Calculated properties

Q: What does PET-MAD-S 1.6 (machine-learned potential) give for HfTiGaSi2 in Cm, #8?
A: The E_mix (ref. Hf2GaSi2 and Ti2GaSi2, both Immm) is 9.193 meV atom⁻¹.